Calculated properties

We ran AMSET without the carriers' screening of phonons (r²SCAN's bands fitted to HSE06's, with spin-orbit coupling) on CuAu3Ga2Al2Te8 (P2) and found that its mobility of holes at 900 K by AMSET is 32 cm²/(V s), its peak power factor with holes at 900 K by AMSET is 18.3 μW/(cm K²), its Seebeck coefficient with 10¹⁹ holes per cm³ at 900 K by AMSET is 402 μV/K, its peak figure of merit with holes at 900 K for an assumed lattice is 1.04, its mobility of holes at 900 K by AMSET along the second-best axis is 31 cm²/(V s) and its rate at which polar phonons scatter holes in the pure crystal at 900 K is 91.5 per ps. We ran AMSET without the carriers' screening of phonons (r²SCAN's bands fitted to HSE06's, with spin-orbit coupling) on NaMgAs (P4/nmm) (temperature: 900, bands: hse06, carriers: holes, doping: 19) and found that its mobility of holes at 900 K by AMSET is 3 cm²/(V s), its mobility of holes at 900 K by AMSET along the second-best axis is 4 cm²/(V s), its share of polar phonons in the pure crystal's scattering of holes at 900 K is 95 %, its rate at which polar phonons scatter holes in the pure crystal at 900 K is 561.3 per ps, its mobility with 10¹⁹ holes per cm³ at 900 K by AMSET is 3 cm²/(V s) and its conductivity with 10¹⁹ holes per cm³ at 900 K by AMSET is 5 S/cm. When YAgTe2 (P3m1) (temperature: 900, bands: hse06, carriers: holes, doping: 19) is calculated with AMSET without the carriers' screening of phonons (r²SCAN's bands fitted to HSE06's, with spin-orbit coupling), the mobility of holes at 900 K by AMSET is 15 cm²/(V s), the mobility of holes at 900 K by AMSET along the second-best axis is 14 cm²/(V s), the share of polar phonons in the pure crystal's scattering of holes at 900 K is 96 %, the rate at which polar phonons scatter holes in the pure crystal at 900 K is 210.0 per ps, the mobility with 10¹⁹ holes per cm³ at 900 K by AMSET is 14 cm²/(V s) and the conductivity with 10¹⁹ holes per cm³ at 900 K by AMSET is 23 S/cm. We ran AMSET without the carriers' screening of phonons (r²SCAN's bands fitted to HSE06's, with spin-orbit coupling) on ordered CdSiAs0.5P1.5 (C2) and found that its mobility of holes at 900 K by AMSET is 21 cm²/(V s), its Seebeck coefficient with 10¹⁹ holes per cm³ at 900 K by AMSET is 480 μV/K, its mobility of holes at 900 K by AMSET along the second-best axis is 19 cm²/(V s), its rate at which polar phonons scatter holes in the pure crystal at 900 K is 98.1 per ps, its share of polar phonons in the pure crystal's scattering of holes at 900 K is 90 % and its conductivity with 10¹⁹ holes per cm³ at 900 K by AMSET is 26 S/cm. We ran AMSET without the carriers' screening of phonons (r²SCAN's bands fitted to HSE06's, with spin-orbit coupling) on LiGa6Si (Cmc21) and found that its mobility of holes at 900 K by AMSET is 45 cm²/(V s), its peak power factor with holes at 900 K by AMSET is 37.0 μW/(cm K²), its Seebeck coefficient with 10¹⁹ holes per cm³ at 900 K by AMSET is 424 μV/K, its peak figure of merit with holes at 900 K for an assumed lattice is 1.51, its mobility of holes at 900 K by AMSET along the second-best axis is 49 cm²/(V s) and its rate at which polar phonons scatter holes in the pure crystal at 900 K is 73.6 per ps. We ran AMSET without the carriers' screening of phonons (r²SCAN's bands fitted to HSE06's, with spin-orbit coupling) on BaGe2As2 (P42mc) (temperature: 900, bands: hse06, carriers: holes, doping: 19) and found that its mobility of holes at 900 K by AMSET is 35 cm²/(V s), its mobility of holes at 900 K by AMSET along the second-best axis is 36 cm²/(V s), its share of polar phonons in the pure crystal's scattering of holes at 900 K is 98 %, its rate at which polar phonons scatter holes in the pure crystal at 900 K is 135.4 per ps, its mobility with 10¹⁹ holes per cm³ at 900 K by AMSET is 32 cm²/(V s) and its conductivity with 10¹⁹ holes per cm³ at 900 K by AMSET is 52 S/cm. When Os2HfSi (Fm-3m) (temperature: 900, bands: hse06, carriers: holes, doping: 19) is calculated with AMSET without the carriers' screening of phonons (r²SCAN's bands fitted to HSE06's, without spin-orbit coupling), the mobility of holes at 900 K by AMSET is 73 cm²/(V s), the mobility of holes at 900 K by AMSET along the second-best axis is 73 cm²/(V s), the share of polar phonons in the pure crystal's scattering of holes at 900 K is 88 %, the rate at which polar phonons scatter holes in the pure crystal at 900 K is 80.3 per ps, the mobility with 10¹⁹ holes per cm³ at 900 K by AMSET is 70 cm²/(V s) and the conductivity with 10¹⁹ holes per cm³ at 900 K by AMSET is 112 S/cm. We ran AMSET without the carriers' screening of phonons (r²SCAN's bands fitted to HSE06's, with spin-orbit coupling) on tritin tetroxide (P42/mbc) (temperature: 900, bands: hse06, carriers: holes, doping: 19) and found that its mobility of holes at 900 K by AMSET is 1 cm²/(V s), its mobility of holes at 900 K by AMSET along the second-best axis is 1 cm²/(V s), its share of polar phonons in the pure crystal's scattering of holes at 900 K is 91 %, its rate at which polar phonons scatter holes in the pure crystal at 900 K is 612.1 per ps, its mobility with 10¹⁹ holes per cm³ at 900 K by AMSET is 1 cm²/(V s) and its conductivity with 10¹⁹ holes per cm³ at 900 K by AMSET is 2 S/cm. When Au4SiSe4 (I-42m) (temperature: 900, bands: hse06, carriers: holes, doping: 19) is calculated with AMSET without the carriers' screening of phonons (r²SCAN's bands fitted to HSE06's, with spin-orbit coupling), the mobility of holes at 900 K by AMSET is 14 cm²/(V s), the mobility of holes at 900 K by AMSET along the second-best axis is 17 cm²/(V s), the share of polar phonons in the pure crystal's scattering of holes at 900 K is 79 %, the rate at which polar phonons scatter holes in the pure crystal at 900 K is 84.6 per ps, the mobility with 10¹⁹ holes per cm³ at 900 K by AMSET is 11 cm²/(V s) and the conductivity with 10¹⁹ holes per cm³ at 900 K by AMSET is 18 S/cm. We ran AMSET without the carriers' screening of phonons (r²SCAN's bands fitted to HSE06's, with spin-orbit coupling) on FeAsP (Pmn21) (temperature: 900, bands: hse06, carriers: holes, doping: 19) and found that its mobility of holes at 900 K by AMSET is 24 cm²/(V s), its mobility of holes at 900 K by AMSET along the second-best axis is 17 cm²/(V s), its share of polar phonons in the pure crystal's scattering of holes at 900 K is 94 %, its rate at which polar phonons scatter holes in the pure crystal at 900 K is 80.7 per ps, its mobility with 10¹⁹ holes per cm³ at 900 K by AMSET is 22 cm²/(V s) and its conductivity with 10¹⁹ holes per cm³ at 900 K by AMSET is 36 S/cm. We ran AMSET without the carriers' screening of phonons (r²SCAN's bands fitted to HSE06's, with spin-orbit coupling) on La3Ag3Bi4 (I-43d) (temperature: 900, bands: hse06, carriers: holes, doping: 19) and found that its mobility of holes at 900 K by AMSET is 26 cm²/(V s), its mobility of holes at 900 K by AMSET along the second-best axis is 26 cm²/(V s), its share of polar phonons in the pure crystal's scattering of holes at 900 K is 94 %, its rate at which polar phonons scatter holes in the pure crystal at 900 K is 60.2 per ps, its mobility with 10¹⁹ holes per cm³ at 900 K by AMSET is 24 cm²/(V s) and its conductivity with 10¹⁹ holes per cm³ at 900 K by AMSET is 89 S/cm. We ran AMSET without the carriers' screening of phonons (r²SCAN's bands fitted to HSE06's, with spin-orbit coupling) on Ga2Se5 (Pnn2) (temperature: 900, bands: hse06, carriers: holes, doping: 19) and found that its mobility of holes at 900 K by AMSET is 3 cm²/(V s), its mobility of holes at 900 K by AMSET along the second-best axis is 3 cm²/(V s), its share of polar phonons in the pure crystal's scattering of holes at 900 K is 96 %, its rate at which polar phonons scatter holes in the pure crystal at 900 K is 343.8 per ps, its mobility with 10¹⁹ holes per cm³ at 900 K by AMSET is 2 cm²/(V s) and its conductivity with 10¹⁹ holes per cm³ at 900 K by AMSET is 4 S/cm. When KBaSb (F-43m) (temperature: 900, bands: hse06, carriers: holes, doping: 19) is calculated with AMSET without the carriers' screening of phonons (r²SCAN's bands fitted to HSE06's, with spin-orbit coupling), the mobility of holes at 900 K by AMSET is 0.0 cm²/(V s), the mobility of holes at 900 K by AMSET along the second-best axis is 0.0 cm²/(V s), the share of polar phonons in the pure crystal's scattering of holes at 900 K is 90 %, the rate at which polar phonons scatter holes in the pure crystal at 900 K is 835.6 per ps, the mobility with 10¹⁹ holes per cm³ at 900 K by AMSET is 0.0 cm²/(V s) and the conductivity with 10¹⁹ holes per cm³ at 900 K by AMSET is 1 S/cm. We ran AMSET without the carriers' screening of phonons (r²SCAN's bands fitted to HSE06's, with spin-orbit coupling) on Ag2BeGeO4 (I-4) and found that its mobility of holes at 900 K by AMSET is 0.0 cm²/(V s), its peak power factor with holes at 900 K by AMSET is 1.9 μW/(cm K²), its Seebeck coefficient with 10¹⁹ holes per cm³ at 900 K by AMSET is 664 μV/K, its peak figure of merit with holes at 900 K for an assumed lattice is 0.17, its mobility of holes at 900 K by AMSET along the second-best axis is 0.0 cm²/(V s) and its rate at which polar phonons scatter holes in the pure crystal at 900 K is 1470.5 per ps. We ran AMSET without the carriers' screening of phonons (r²SCAN's bands fitted to HSE06's, with spin-orbit coupling) on Sr7Sn2Bi2 (R-3m) (temperature: 900, bands: hse06, carriers: holes, doping: 19) and found that its mobility of holes at 900 K by AMSET is 1 cm²/(V s), its mobility of holes at 900 K by AMSET along the second-best axis is 1 cm²/(V s), its share of polar phonons in the pure crystal's scattering of holes at 900 K is 85 %, its rate at which polar phonons scatter holes in the pure crystal at 900 K is 506.7 per ps, its mobility with 10¹⁹ holes per cm³ at 900 K by AMSET is 1 cm²/(V s) and its conductivity with 10¹⁹ holes per cm³ at 900 K by AMSET is 1 S/cm. We ran AMSET without the carriers' screening of phonons (r²SCAN's bands fitted to HSE06's, with spin-orbit coupling) on chalcopyrite MgSnSb2 (temperature: 900, bands: hse06, carriers: holes, doping: 19) and found that its mobility of holes at 900 K by AMSET is 67 cm²/(V s), its mobility of holes at 900 K by AMSET along the second-best axis is 65 cm²/(V s), its share of polar phonons in the pure crystal's scattering of holes at 900 K is 82 %, its rate at which polar phonons scatter holes in the pure crystal at 900 K is 44.4 per ps, its mobility with 10¹⁹ holes per cm³ at 900 K by AMSET is 53 cm²/(V s) and its conductivity with 10¹⁹ holes per cm³ at 900 K by AMSET is 85 S/cm. We ran AMSET without the carriers' screening of phonons (r²SCAN's bands fitted to HSE06's, with spin-orbit coupling) on Ru2TiSi (Fm-3m) and found that its mobility of holes at 900 K by AMSET is 96 cm²/(V s), its Seebeck coefficient with 10¹⁹ holes per cm³ at 900 K by AMSET is 348 μV/K, its mobility of holes at 900 K by AMSET along the second-best axis is 96 cm²/(V s), its rate at which polar phonons scatter holes in the pure crystal at 900 K is 54.0 per ps, its share of polar phonons in the pure crystal's scattering of holes at 900 K is 91 % and its conductivity with 10¹⁹ holes per cm³ at 900 K by AMSET is 148 S/cm.